Calculated properties

PBE+D3(BJ) gives trigonal PbSiN2 in P3m1, no. 156 (remark: doubtful) a mean electronic relative permittivity of 7.863. PET-OMAD-S (machine-learned potential) gives cubic aluminum antimonide (110) in F-43m, no. 216 (film thickness 6.6 Å) a surface energy of 0.62 J/m². LDA (VWN) gives trigonal Co6TiSi3Ge3 in P3m1, no. 156 (remark: doubtful: it includes the strain energy of another functional's geometry) an energy of mixing from TiCo6Ge6 and TiCo6Si6 in the P6/mmm structure of 15.09 meV/atom. DFT-PBEsol predicts that monoclinic Cd5MgS3Se3 in Pm, no. 6 has a calculated widest gap near the Fermi level of 0.921 eV and a calculated gap between filled and empty levels of 0.921 eV. DFT-PBE gives trigonal HgCdSe2 (11-20) in P3m1, no. 156 (film thickness 6.5 Å) an electron affinity of 4.05 eV. DFT-PBE predicts that hexagonal W3Ta2CN4 in P-6m2, no. 187 has a density of states within about 0.4 eV of the Fermi level of 0.395 states/eV per atom. GFN1-xTB (tight binding) gives monoclinic Mo2W2S7Se in Pm, no. 6 a volume of 17.4 Å³ per atom. DFT-PBEsol gives a (001) slab of indium tantalate (approximately 8 Å thick) an ionization potential of 6.62 eV. MACE-MPA-0 (machine-learned potential) predicts that monoclinic GaIn5AsN5 in Cm, no. 8 has a bulk modulus of 101 GPa. rev-vdW-DF2 predicts that monoclinic Au3Pd2 (100) in C2/m, no. 12 (film thickness 8.1 Å) has a work function of 5.26 eV. DFT-PBEsol gives the neutral Si_Ti defect (site 1 of 3) in orthorhombic Ti3NbSi4 in Pmmm, no. 47 (simulation box of 32 atoms) a mean outward shift of the defect site's first shell of neighbours of 0.019 Å and a largest shift of a host atom of 0.235 Å. SevenNet-l3i5 (machine-learned potential) gives monoclinic GaIn2YN4 (010) in Cm, no. 8 (film thickness 5.4 Å) a surface energy of 1.07 J/m². DFT-PBE predicts that orthorhombic AlIn2P3 in Imm2, no. 44 has a volume of 24.4 Å³ per atom. DFT-PBE gives the Al_Si defect (site 8 of 8) in monoclinic Ti5Hf3Si8 in Pm, no. 6 (12.5% Al doping) a density of states within about 0.4 eV of the Fermi level of 0.394 states/eV per atom. Measurements on GeTe (R3m) find an electron affinity of 4.2 eV (2e+20 carriers per cm³, from Al-Al2O3-GeTe junction, tunnelling). DFT (LDA) gives α-germanium monotelluride (11-20) (film thickness 12.5 Å) an electron affinity of 4.15 eV. DFT-PBEsol gives the (100) surface of HfO2 in P42/nmc (12.4 Å film) a surface energy of 1.49 J/m².